[r²SCAN] hexagonal V3Mn3BeSi2 [P-62m]: bulk modulus B0 = 118 GPa
[r²SCAN] tetragonal Li2CrH7 [I4/mmm]: mass density = 1.79 g/cm³, energy of cohesion = 2.41 eV per atom